TiWN2 (space group Cm), neutral W-on-Ti antisite (site 2 of 2), 24-atom cell, from the pure elements / PET-MAD-S 1.6 (machine-learned potential) / defect formation enthalpy ΔHf 3.10 eV
PdSeS (space group P21/c, monoclinic), neutral Se vacancy (V_Se), 24-atom cell, from the pure elements / rev-vdW-DF2 / defect formation enthalpy ΔHf 1.52 eV
OsRuAs4 (space group P2/m, monoclinic), neutral As vacancy (V_As) (next to 1 As, 1 Os and 2 Ru), 24-atom cell, from the pure elements / SevenNet-0 (machine-learned potential) / defect formation enthalpy ΔHf 2.02 eV
ordered Si0.5Ge0.5 (space group Imm2, orthorhombic), neutral Ge-on-Si antisite (Ge_Si), 32-atom cell, Ge-rich / DFT-PBEsol / defect formation enthalpy ΔHf 0.22 eV
ordered Hf0.5Ti0.5MoSi2 (space group C2/m, monoclinic), neutral Ti-on-Mo antisite (Ti_Mo), 32-atom cell, from the pure elements / DFT-PBEsol / defect formation enthalpy ΔHf -0.37 eV
ordered Cd0.25Hg0.25Zn0.5S (space group P3m1, trigonal), neutral Hg vacancy (V_Hg), 32-atom cell, from the pure elements / PET-MAD-S 1.6 (machine-learned potential) / defect formation enthalpy ΔHf 2.45 eV
2H-WS2 (space group P63/mmc), neutral W vacancy, 24-atom cell, W-rich / optB88-vdW (remark: doubtful: it includes the strain energy of another functional's geometry) / defect formation enthalpy ΔHf 6.02 eV
ordered CdS0.75Se0.25 (space group P3m1, trigonal), neutral S vacancy (V_S) (site 3 of 3), 32-atom cell, from the pure elements / PET-OMAD-S (machine-learned potential) / defect formation enthalpy ΔHf 2.65 eV